According to optB88-vdW//rev-vdW-DF2, the reaction hfac* → CHC(CF3)O* + CF3CO* on Ir(211) (hfac: hexafluoroacetylacetonate) (remark: the same calculation in rev-vdW-DF2 missed its lab check) has an activation barrier from the adsorbed reactant of 0.59 eV.
At the rev-vdW-DF2 level, CH₂CHC* dissociation to CHCHC* + H* at the (101̄5) surface of ruthenium (remark: this method missed its lab check) shows an activation barrier from the adsorbed reactant of 0.34 eV.
At the optB88-vdW//rev-vdW-DF2 level, the reaction Ti(N(CH3)2)2Cp(NH)* → Ti(N(CH3)2)2(Cp)* + NH* on N/Ti-terminated TiN(100) (remark: the same calculation in rev-vdW-DF2 missed its lab check; only an estimate, as no saddle converged) shows an activation barrier from the adsorbed reactant of 1.75 eV.
According to r²SCAN+rVV10//rev-vdW-DF2, F–H bond scission of HF* to F* + H* over Mo(111) (remark: the same calculation in rev-vdW-DF2 missed its lab check) has an activation barrier from the adsorbed reactant of 0.11 eV and an energy of the transition state relative to the gas-phase reactant of -0.53 eV.
According to rev-vdW-DF2, CHCCCH₂CHC* dissociation to CHCCCHCHC* + H* at the (211) surface of rhodium (remark: this method missed its lab check) has an activation barrier from the adsorbed reactant of 0.98 eV.
At the rev-vdW-DF2 level, SiI₂CH₃(a) → SiICH₃(a) + I(a) on the Si-terminated (111) face of TiSi₂, Strukturbericht C54 (remark: this method missed its lab check) shows an activation barrier from the adsorbed reactant of 0.11 eV.
According to rev-vdW-DF2, cleavage of hydrogen from surface-bound Si₃H₈, with SiH₃SiH₂SiH₂ and H both staying adsorbed, on Mo₃Si(110) terminated by silicon (remark: this method missed its lab check; it probably has a faster way to split) has an activation barrier from the adsorbed reactant of 0.17 eV and an energy of the transition state relative to the gas-phase reactant of -1.99 eV.
At the RPBE//rev-vdW-DF2 level, the reaction Al(C2H5)3F* → Al(C2H5)2F* + C2H5* on Al/Ir-terminated IrAl(110) (remark: a bond is so stretched that an adsorbate may be little more than its pieces) shows an activation barrier from the adsorbed reactant of 0.11 eV.
At the r²SCAN+rVV10//rev-vdW-DF2 level, the reaction CH3* → CH2* + H* on Al-terminated Al3Ti(110) (remark: the same calculation in rev-vdW-DF2 missed its lab check) shows an activation barrier from the adsorbed reactant of 0.95 eV.
At the rev-vdW-DF2 level, the surface reaction CH₃O_ads → HCHO_ads + H_ads on NiAl(110), Al/Ni termination (remark: this method missed its lab check) shows an activation barrier from the adsorbed reactant of 1.23 eV.
According to optB88-vdW//rev-vdW-DF2, the surface reaction CH₃NH_ads → CH₂NH_ads + H_ads on CoAl(110), Al/Co termination (remark: the same calculation in rev-vdW-DF2 missed its lab check) has an activation barrier from the adsorbed reactant of 0.55 eV.
According to r²SCAN+rVV10//rev-vdW-DF2, CH₂C* dissociation into CH₂* and C* on the Ni/Si-terminated NiSi(111) surface (remark: the same calculation in rev-vdW-DF2 missed its lab check; the saddle has no imaginary mode on a rigid slab) has an activation barrier from the adsorbed reactant of 2.24 eV.